DFT results

Q: What does r2SCAN give for the 11 O atoms (those within 4 Å of the defect) at an O vacancy (charge 0; the missing O was bonded to 2 Ga and 1 Zn; nearest metals Ga at 1.4 Å, Ga at 1.7 Å, Zn at 2.0 Å, Zn at 3.0 Å and In at 3.2 Å) in a-InGaZnO (In:Ga:Zn = 2:1:2) (remark: not checked against measurements; a learned potential made the glass)?
A: The mean initial-state O 1s core-level shift (CLS) in binding energy vs. the same atoms without the defect is -0.03 eV.

Q: What does r2SCAN give for the 11 O atoms (those within 4 Å of the defect) at an O vacancy (charge +2; the missing O was bonded to 1 In and 2 Ga; nearest metals Ga at 1.9 Å, Ga at 2.0 Å, In at 2.4 Å, Ga at 3.3 Å and Ga at 3.5 Å) in low-density amorphous structure of InGaZnO$_4$ at 4.75 grams per cubic centimetre (remark: not checked against measurements; a learned potential made the glass; without the cell's charged background, about 0.2 eV higher per unit of positive charge)?
A: The mean initial-state O 1s core-level shift (CLS) in binding energy vs. the same atoms without the defect is 0.50 eV.

Q: What does PBEsol on r²SCAN geometries give for the model's 3 O atoms bonded to two Hf and one Al in the monoclinic HfO2(001) in a stack of m-phase HfO$_2$(001) contacted on both sides by Ti$_3$AlC(001) (remark: atoms' shifts narrowly missed their lab check; one small model of the interface; the stack's own moments are left out; the shift's zero is unsure by a few tenths of an eV)?
A: The avg. initial-state O 1s CLS w.r.t. the average BE 3–5.5 Å from the metal in m-HfO$_2$(001) is -0.05 eV, the lowest initial-state ΔE$_B$(O 1s) w.r.t. the mean E$_B$ of sites 3–5.5 Å from the metal in monoclinic HfO$_2$(001) is -0.22 eV and the maximum O 1s BE shift without core-hole screening, w.r.t. the mean for the region of m-HfO$_2$(001) lying 3 to 5.5 Å from the metal is 0.05 eV.

Task: estimate the r2SCAN result for the 15 O atoms (those within 4 Å of the defect) at an O vacancy holding one H (charge -1; as H on metal; the missing O was bonded to 2 In and 2 Ga; nearest metals Ga at 2.0 Å, In at 2.1 Å, In at 2.2 Å, Ga at 2.2 Å and In at 3.5 Å) in a-InGaZnO (In:Ga:Zn = 3:2:1) (remark: not checked against measurements; a learned potential made the glass; metals trap two of the electrons, and in HSE06 such forms are almost never as stable as charge +1; without the cell's charged background, about 0.2 eV higher per unit of positive charge).
Answer: mean initial-state O 1s core-level shift (CLS) in binding energy vs. the same atoms without the defect -0.15 eV

Q: What does r2SCAN give for the 12 non-hydroxyl O atoms (those within 4 Å of the defect) at interstitial H (charge -1; as a hydroxyl; nearest metals Zn at 2.3 Å, In at 2.5 Å, In at 2.6 Å, In at 2.8 Å and In at 2.8 Å) in amorphous oxide of In and Zn in the atomic ratio 1:1 (remark: not checked against measurements; a learned potential made the glass; metals trap two of the electrons, and in HSE06 such forms are almost never as stable as charge +1; includes a lasting rearrangement of the glass; without the cell's charged background, about 0.2 eV higher per unit of positive charge)?
A: The mean initial-state O 1s core-level shift (CLS) in binding energy vs. the same atoms without the defect is -0.22 eV.

Task: estimate the PBEsol on HSE06 geometries result for the model's 9 O atoms bonded to two Hf and one Si in the amorphous HfO2 in a stack of HfO2/SiO2 on Si0.75Ge0.25(001) strained to Si (remark: atoms' shifts narrowly missed their lab check; one small model of the interface; the alloy is an ordered stand-in; includes this model's interface dipole).
Answer: average initial-state O 1s core-level shift relative to the mean binding energy inside the amorphous SiO$_2$ on the top surface of the channel 0.20 eV, minimum initial-state O 1s BE shift vs. the mean BE inside a-SiO$_2$ on the channel's top face -0.24 eV and maximum initial-state (IS) O 1s core-level binding-energy shift, with zero at the mean line inside the a-SiO$_2$ film on the top surface of the channel 0.43 eV

Q: What does r2SCAN give for the 12 O atoms (those within 4 Å of the defect) at an O vacancy (charge 0; the missing O was bonded to 1 In, 1 Ga and 2 Zn; nearest metals In at 1.5 Å, Zn at 2.2 Å, Zn at 2.3 Å, Ga at 2.7 Å and Zn at 3.5 Å) in amorphous In-Ga-Zn oxide (In:Ga:Zn = 1:1:2) (remark: not checked against measurements; a learned potential made the glass)?
A: The mean initial-state O 1s core-level shift (CLS) in binding energy vs. the same atoms without the defect is -0.13 eV.

Task: estimate the r2SCAN result for the 13 O atoms (those within 4 Å of the defect) at an O vacancy (charge +2; the missing O was bonded to 2 Ga; nearest metals Ga at 2.4 Å, Ga at 2.7 Å, Ga at 3.0 Å, Ga at 3.3 Å and Ga at 3.5 Å) in amorphous form of Ga$_2$O$_3$ (remark: not checked against measurements; a learned potential made the glass; without the cell's charged background, about 0.2 eV higher per unit of positive charge).
Answer: mean initial-state O 1s core-level shift (CLS) in binding energy vs. the same atoms without the defect 0.27 eV

Task: estimate the PBEsol on HSE06 geometries result for the model's 6 O atoms bonded to three Zr and one Hf in the amorphous Hf0.5Zr0.5O2 in a stack of a-Hf$_{0.5}$Zr$_{0.5}$O$_2$ on a-SiO$_2$ (remark: atoms' shifts narrowly missed their lab check; one small model of the interface).
Answer: mean initial-state O 1s BE shift vs. the mean line inside the a-Hf$_{0.5}$Zr$_{0.5}$O$_2$ 0.13 eV, minimum initial-state O 1s core-level shift relative to the mean line inside the amorphous Hf$_{0.5}$Zr$_{0.5}$O$_2$ -0.18 eV and O 1s ΔBE_max (initial state, vs. a-Hf$_{0.5}$Zr$_{0.5}$O$_2$ interior mean) 0.33 eV

Q: What does r2SCAN give for the 10 O atoms (those within 4 Å of the defect) at an O vacancy (charge +2; the missing O was bonded to 3 Ga and 1 Zn; nearest metals Ga at 1.9 Å, Zn at 2.4 Å, Ga at 2.4 Å, Ga at 2.5 Å and Ga at 3.2 Å) in amorphous oxide of Ga and Zn in the atomic ratio 5:1 (remark: not checked against measurements; a learned potential made the glass; without the cell's charged background, about 0.2 eV higher per unit of positive charge)?
A: The mean initial-state O 1s core-level shift (CLS) in binding energy vs. the same atoms without the defect is 0.44 eV.

Q: What does r2SCAN give for the 10 non-hydroxyl O atoms (those within 4 Å of the defect) at interstitial H (charge -1; as a hydroxyl; nearest metals Zn at 2.4 Å, Zn at 2.4 Å, Zn at 2.5 Å, In at 2.8 Å and In at 2.9 Å) in a-InGaZnO (In:Ga:Zn = 3:1:2) (remark: not checked against measurements; a learned potential made the glass; metals trap two of the electrons, and in HSE06 such forms are almost never as stable as charge +1; without the cell's charged background, about 0.2 eV higher per unit of positive charge)?
A: The mean initial-state O 1s core-level shift (CLS) in binding energy vs. the same atoms without the defect is -0.20 eV.

Q: What does PBEsol on HSE06 geometries give for the model's 2 O atoms bonded to three Ga in the amorphous InGaZnO4 in a stack of a-SiO$_2$ on a-InGaZnO$_4$ (remark: atoms' shifts narrowly missed their lab check; one small model of the interface)?
A: The mean initial-state O 1s BE shift vs. the mean line inside the a-InGaZnO$_4$ is 0.35 eV, the minimum initial-state O 1s core-level shift relative to the mean line inside the amorphous InGaZnO$_4$ is 0.31 eV and the O 1s ΔBE_max (initial state, vs. a-InGaZnO$_4$ interior mean) is 0.39 eV.

Task: estimate the r2SCAN result for the 13 non-hydroxyl O atoms (those within 4 Å of the defect) at interstitial H (charge -1; as a hydroxyl; nearest metals Zn at 2.6 Å, Zn at 2.6 Å, Zn at 2.6 Å, Zn at 2.7 Å and Zn at 2.7 Å) in amorphous oxide of Ga and Zn in the atomic ratio 2:1 (remark: not checked against measurements; a learned potential made the glass; metals trap two of the electrons, and in HSE06 such forms are almost never as stable as charge +1; includes a lasting rearrangement of the glass; without the cell's charged background, about 0.2 eV higher per unit of positive charge).
Answer: mean initial-state O 1s core-level shift (CLS) in binding energy vs. the same atoms without the defect -0.04 eV

Task: estimate the r2SCAN result for the 13 O atoms (those within 4 Å of the defect) at an O vacancy holding one H (charge +1; as H on metal; the missing O was bonded to 2 In and 1 Ga; nearest metals In at 2.0 Å, In at 2.1 Å, Ga at 3.0 Å, In at 3.3 Å and Zn at 3.3 Å) in amorphous In-Ga-Zn oxide (In:Ga:Zn = 1:2:1) (remark: not checked against measurements; a learned potential made the glass; without the cell's charged background, about 0.2 eV higher per unit of positive charge).
Answer: mean initial-state O 1s core-level shift (CLS) in binding energy vs. the same atoms without the defect 0.08 eV

Task: estimate the r2SCAN result for the 12 O atoms (those within 4 Å of the defect) at interstitial H (charge -1; as H on metal; nearest metals Zn at 1.6 Å, Zn at 1.9 Å, Zn at 2.8 Å, Zn at 3.0 Å and In at 3.1 Å) in a-InGaZnO (In:Ga:Zn = 2:1:3) (remark: not checked against measurements; a learned potential made the glass; the structure isn't a minimum in HSE06; usually not the lowest form at this charge; without the cell's charged background, about 0.2 eV higher per unit of positive charge).
Answer: mean initial-state O 1s core-level shift (CLS) in binding energy vs. the same atoms without the defect -0.04 eV

Q: What does PBEsol on HSE06 geometries give for the model's 9 O atoms bonded to two Hf and one Ga in the amorphous HfO2 in a stack of GaAs(110) with an overlayer of HfO$_2$ (remark: atoms' shifts narrowly missed their lab check; one small model of the interface)?
A: The mean initial-state O 1s BE shift vs. the mean line inside the a-HfO$_2$ is -0.02 eV, the minimum initial-state O 1s core-level shift relative to the mean line inside the amorphous HfO$_2$ is -0.58 eV and the O 1s ΔBE_max (initial state, vs. a-HfO$_2$ interior mean) is 0.47 eV.